According to DFT-r2SCAN, orthorhombic Cu4Y3Ge2Si2 (space group No. 71) has a cell volume per atom of 17.1 Å^3/atom.

According to DFT-r2SCAN, hexagonal Sn3Pt2PdY3 (space group No. 189) has a volume-normalized absorption cross section of a small nanosphere in water (400–700 nm) of 14 μm²/μm³ and a volume-normalized absorption cross section of a small nanosphere in water (700–1350 nm) of 3.7 μm²/μm³.

At the r2SCAN + SOC level, CuIn2PSe2 (space group I-4m2) shows a r2SCAN+SOC band gap of 0.12 eV.

According to r2SCAN+rVV10, triclinic PdCsHBr6 (space group No. 2) has a m_e* of 0.58 m₀.

According to r2SCAN + SOC, cubic ZnIrCoFe (space group No. 216) has a total spin magnetisation (μ₀M_spin) of 1.13 T.

At the DFT-r2SCAN level, orthorhombic PdNi2Fe3 (space group No. 65) shows an average Bader charge of Fe of 0.40 e, an average Bader charge of Ni of -0.24 e and an average Bader charge of Pd of -0.73 e.

At the DFT-r2SCAN level, rhombohedral IrLa6O12 (space group No. 148) shows an O 2p orbital occupancy per atom of 4.8 and a centroid of the occupied O 2p PDOS (E_VBM = 0) of -1.77 eV.

At the DFT-r2SCAN level, monoclinic Zn2CaRb2O4 (space group No. 12) shows a ΔH_f of -1.86 eV per atom.

At the DFT-r2SCAN level, tetragonal PdCoSc2 (space group No. 123) shows a bulk modulus B_0 of 112 GPa.

According to r2SCAN+U shifted to the HSE06 gap, monoclinic YCe2K3O6 (space group No. 12) has a refractive index at 589 nm normal to the ab plane of 1.81, a refractive index n_b at 589 nm of 1.89 and an index of refraction for a-polarized light (589 nm) of 1.89.

According to DFT-r2SCAN, orthorhombic Cu4ZrHf2Ge4 (space group No. 71) has a first-neighbor distance r(Cu–Ge) of 2.37 Å, a first-neighbor distance r(Zr–Ge) of 2.79 Å and a first-neighbor distance r(Hf–Ge) of 2.88 Å.

At the DFT-r2SCAN level, orthorhombic Mn3Mo13 (space group No. 38) shows an average Bader charge of Mo of -0.04 e and an average Bader charge of Mn of 0.16 e.

At the DFT-r2SCAN level, rhombohedral Pu3CuNa4S8 (space group No. 166) shows a Cu 3d orbital occupancy per atom of 9.7, an E_F-referenced center of mass of the occupied Cu 3d partial DOS of -1.64 eV, a Pu 6d orbital occupancy per atom of 2.2, a Pu 5f orbital occupancy per atom of 5.1, an E_F-referenced center of mass of the occupied Pu 5f partial DOS of -1.42 eV and a S 3p orbital occupancy per atom of 4.7.

According to DFT-r2SCAN, tetragonal PdNiMn6N2 (space group No. 123) has a bulk modulus B_0 of 137 GPa.

According to DFT-r2SCAN, half-Heusler BiNiDy (remark: 4f levels left out) has an energy above hull (E_hull) of 0.0 meV atom⁻¹, a calculated density of 10.76 g/cm^3 and a ΔE_f with SOC of -0.743 eV per atom.

At the r2SCAN+U level, orthorhombic ZrCo4Cu3O12 (space group No. 71) shows a cell volume per atom of 8.9 Å^3/atom.

At the r2SCAN+U+rVV10 level, monoclinic CuCrN4H12O4 (space group No. 15) shows a computed minimum direct band gap of 2.28 eV.

At the DFT-r2SCAN level, ThCu3Al2 (space group Cmmm) shows a DOS(E_F) of 0.34 per eV per atom.

According to r2SCAN+rVV10, rhombohedral MnAgTe3 (space group No. 148) has a μ_Ag of -0.07 μ_B, a μ_Mn of 3.52 μ_B and a μ_Te of -0.19 μ_B.

At the DFT-r2SCAN level, cubic SnNi6La12 (space group No. 204) shows a D(E_F) with spin-orbit interaction of 1.07 per eV per atom.

According to r2SCAN+U, BaMn2O4 (space group P21/m) has an average Bader charge of Ba of 1.59 e, an average Bader charge of Mn of 1.78 e and an average Bader charge of O of -1.28 e.

At the r2SCAN+rVV10 level, rhombohedral GdNa3Cl6 (space group No. 146) shows an energy above hull (E_hull) of 15 meV atom⁻¹, a cohesive energy of the solid of 3.91 eV per atom and a calculated density of 2.84 g/cm^3.

According to r2SCAN+rVV10, monoclinic C2H5LiS (space group No. 14) has a first-neighbor distance r(C–H) of 1.09 Å, a first-neighbor distance r(C–S) of 1.77 Å and a first-neighbor distance r(Li–C) of 2.18 Å.

At the r2SCAN+rVV10 shifted to the HSE06 gap level, orthorhombic InSrI3 (space group No. 63) shows a long-wavelength refractive index of 2.14, a high-frequency dielectric constant of 4.58, a 589 nm refractive index of 2.25, a birefringence Δn at long wavelengths of 0.060, an optical anisotropy Δn (589 nm) of 0.069 and an Abbe no. of 14.